r²SCAN gives Ta4CN (space group I-4m2, tetragonal) a heat of formation of -0.7 eV atom⁻¹.